Compound; Symmetry; Functional; Formation enthalpy [eV/atom]
Ca₁₂Sr₁₇; I-43m; r²SCAN; 0.0
SrPbTe2; P4/mmm; r2SCAN+rVV10; -1.3
Ca₂CuIn₆Sn₂; P4/mmm; r²SCAN; -0.3
Ce₃Rh₂Si₂; Pbcm; r²SCAN; -0.9
ZrTi4Rh5; P4/mmm; r²SCAN; -0.8
La2Pt3InAl4; P-4m2; r²SCAN; -1.0
AgCaF₅; P-1; r²SCAN; -2.4
CdH₄N₁₂P₆; Cmce; r²SCAN; -0.5
Ag₂Br₉CdCs₃; P-3m1; r2SCAN+rVV10; -1.2
Ca₃Pd₁₂V; P4/mmm; r²SCAN; -0.5
CeLi₄S₈Y₃; R-3m; r²SCAN; -2.1
BaHg₂Rb₂Se₄; C2/m; r2SCAN+rVV10; -1.2
Sr3LaMn2Ti2O12; P1; r2SCAN+U; -3.1
CoIr₃; I4/mmm; r²SCAN; 0.0
NaPuAs2O7; P1; r2SCAN+U; -2.0
C₈H₁₆Au₂N₈Zn; C2/m; r2SCAN+rVV10; -0.1
RbAgZrSeS2; P21/m; r2SCAN+rVV10; -1.4
Hf₅In₄Ti; P4/mmm; r²SCAN; -0.2
Cs2PbCu2Cl6; C2/m; r2SCAN+rVV10; -1.5
AuYb; Pnma; r²SCAN; -0.9
BPt₂Rh; Cm; r²SCAN; -0.2
Ba₂LaO₆W; P2₁/c; r2SCAN+U; -3.1
C₃Ti₃V; Cmcm; r²SCAN; -0.8
Mo₉O₂₅; Pc; r2SCAN+U; -1.9